Computed values

- interstitial Li in amorphous In2O3, charge +1, Fermi level at mid-gap, mean over cells' lowest sites: HSE06 on r2SCAN geometries (remark: not checked against measurements; a learned potential made the glass) formation energy with μ_Li set to the energy of an isolated Li atom -5.24 eV
- amorphous-phase HfSiO4, one He atom, at one cell's lowest site, centred 3.15 Å from the nearest atom of the undisturbed glass, closest contact He to O 3.15 Å: r2SCAN on r2SCAN+rVV10 geometries (remark: not checked against measurements; a learned potential made the glass) incorporation energy relative to the isolated gas species (negative if bound) -0.01 eV
- an extra Ba atom in fluorosilicate glass (SiOF) with 7% F, charge +1, Fermi level at mid-gap, mean over cells' lowest sites: r²SCAN (remark: not checked against measurements; the glass is a bond-switching model) E_sol (ref. bulk Ba) -1.40 eV, formation energy with μ_Ba set to the energy of an isolated Ba atom -3.41 eV
- interstitial Co atom in amorphous hydrogenated silicon carbonitride, a-SiCN:H, containing 39 at.% H, charge -1, Fermi level at mid-gap, mean over cells' lowest sites: DD-PBE0 on r2SCAN geometries (remark: not checked against measurements; the glass is a bond-switching model; an electronic state is unsure; this method may prefer other sites) formation energy with μ_Co set to the energy of an isolated Co atom -0.34 eV
- cubic Al3Sc [Pm-3m], Ge_Sc, rich limits set by the pure elements or spontaneous vacancies, ignoring other compounds: r²SCAN (remark: not checked against measurements) defect formation energy of dissolved Ge, Al-rich chemical potentials, bulk Ge reference 1.56 eV, defect formation energy of dissolved Ge, Sc-rich chemical potentials, bulk Ge reference 3.53 eV
- interstitial Mg atom in hydrogenated amorphous silicon containing 10 at.% hydrogen, charge 0, mean over cells' lowest sites: PBEsol on r2SCAN geometries (remark: not checked against measurements; a learned potential made the glass) E_sol (ref. bulk Mg) -0.51 eV, formation energy with μ_Mg set to the energy of an isolated Mg atom -2.23 eV
- isolated Li atom dissolved in low-density a-SiO2, charge +1, Fermi level at mid-gap, mean over cells' lowest sites: HSE06 on r2SCAN geometries (remark: not checked against measurements; the glass is a bond-switching model) formation energy with μ_Li set to the energy of an isolated Li atom -3.48 eV
- interstitial Cu in amorphous HfSiO4, charge +1, Fermi level at mid-gap, mean over cells' lowest sites: DD-PBE0 on r2SCAN geometries (remark: not checked against measurements; a learned potential made the glass) formation energy with μ_Cu set to the energy of an isolated Cu atom -3.04 eV